Simulation summary

ScHfPt4Si2 [Amm2]
functional: SevenNet-0 (machine-learned potential)
formation energy per atom: -1.11 eV/atom

CuTiSi [P6₃/mmc, No. 194]
functional: HSE06
electronic DOS in a window of about ±0.2 eV centered on the Fermi energy: 0.295 states/eV per atom
G_VRH: 89.51 GPa
VRH Young's modulus: 225.8 GPa
second-order elastic constant C11: 298.3 GPa
second-order elastic constant C12: 109.1 GPa
second-order elastic constant C13: 100.1 GPa

Ca₄SbBr₅ [C2/m, No. 12]
functional: PBEsol
electron effective mass: 0.44 m₀

Ti2Se3 [R-3m]
functional: r2SCAN+rVV10
mass per unit volume: 5.388 g/cm3
average nearest-neighbor distance ⟨dNN⟩: 2.559 Å
lattice parameter a: 3.622 Å
lattice constant c: 27.07 Å
average distance from the Ti site to its 6 nearest neighbors: 2.573 Å